According to r²SCAN+rVV10, TlNbH<sub>2</sub>Cl<sub>8</sub> (space group No. 2) has a CBM effective mass of 3.30 m0.
At the r²SCAN+rVV10 level, Sr<sub>8</sub>Pd<sub>2</sub>N (space group No. 12) shows a resistivity–mean free path product along the worst axis of 49.7 ×10⁻¹⁶ Ω m² and a degree of transport spin polarisation of -23 %.
At the r²SCAN+U level, RaVSi<sub>2</sub>O<sub>7</sub> (space group No. 139) shows an electron density-of-states effective mass of 25 m0, an effective density of states at the conduction band edge at room temperature of 3.2e+21 cm^-3, a splitting between the lowest CB and the next like-spin CB of 0.00 eV, a m<sub>h</sub>* of 10 m0, a valence-band density-of-states effective mass of 8.5 m0 and a hole effective density of states (Nv) at room temperature of 6.2e+20 cm^-3.
At the r2SCAN meta-GGA level, Cu3ZnF8 (space group P1) shows an elastic tensor component C<sub>24</sub> of 13.0 GPa, an elastic tensor component C<sub>25</sub> of -5.8 GPa, an elastic tensor component C<sub>26</sub> of -17.1 GPa, an elastic tensor component C<sub>34</sub> of 18.4 GPa, an elastic tensor component C<sub>35</sub> of 6.8 GPa and an elastic tensor component C<sub>36</sub> of -4.7 GPa.
According to r2SCAN meta-GGA, B20 RhSn has a volume-normalised absorption cross-section of a small spherical particle in water over 400–700 nm of 13 μm²/μm³ and a volume-normalised absorption cross-section of a small spherical particle in water over 700–1350 nm of 4.3 μm²/μm³.
According to r²SCAN+rVV10, Bi<sub>2</sub>Te<sub>2</sub>Se (space group No. 11) has an EFG V<sub>zz</sub> (Se) of -12.8 ×10²¹ V/m² and a selenium electric field gradient (EFG) asymmetry parameter of 0.42.
According to r²SCAN+rVV10, K<sub>4</sub>H<sub>3</sub>Br (space group No. 164) has a formation enthalpy of -0.7 eV/atom.
According to r²SCAN shifted to the HSE06 gap, CuCrHfSe<sub>4</sub> (space group No. 74) has a computed absorption threshold measured from the band-gap energy of 0.09 eV, an E<sub>onset</sub> (direct absorption, α = 10/μm) of 1.69 eV, an absorption coefficient at 589 nm from direct transitions of 19 per μm and an ideal PCE at 0.5 μm absorber thickness (direct transitions only) of 22.4 %.
At the HSE06 hybrid DFT level, Ca<sub>4</sub>Mn<sub>3</sub>O<sub>3</sub>(BO<sub>3</sub>)<sub>3</sub>(CO<sub>3</sub>) (space group No. 173) shows a max. abs. magnetic moment per Mn atom (within atomic spheres) of 3.30 μB.
At the r²SCAN+rVV10 level, KPbLaBr<sub>6</sub> (space group No. 163) shows an elastic tensor component C<sub>11</sub> of 27.0 GPa, an elastic tensor component C<sub>12</sub> of 17.8 GPa, an elastic tensor component C<sub>13</sub> of 11.7 GPa, an elastic tensor component C<sub>33</sub> of 15.6 GPa, an elastic tensor component C<sub>44</sub> of 5.9 GPa and an elastic tensor component C<sub>15</sub> of 2.2 GPa.
At the r²SCAN+rVV10 level, Li2TiCl6 (space group R-3) shows a cell volume per atom of 21 Å^3/atom.
According to r2SCAN meta-GGA, CaTa<sub>3</sub>S<sub>6</sub> (space group No. 193) has a Ca 3d partial density of states at the Fermi level per eV per Ca atom of 0.11, a Ta 5d partial density of states at the Fermi level per eV per Ta atom of 0.84 and a S 3p partial density of states at the Fermi level per eV per S atom of 0.085.